First-principles data

With r2SCAN+rVV10 for the defects, against the other code's G0W0 band edges, we obtain for CaMgAsI (space group P-3m1) a p-type doping limit above the G0W0 VBM of 1.27 eV and an n-type doping limit below the G0W0 CBM of 0.01 eV.